{"compound": "Si(100)-(2×1):Cl with one Cl per dimer atom", "system": "etch step (*Si)2(*SiCl)SiCl + Cl2(g) → (*Si)2SiCl2 + *SiCl2 (Cl2 breaking the Si-Si dimer bond; biaxially strained by +2%), 1.23 nm² cell", "method": "r²SCAN+rVV10", "product Si–Cl bond length (shorter of the two newly formed bonds) [angstrom]": 2.10, "length of the new Si-Cl bond in the product, longer of two [angstrom]": 2.10}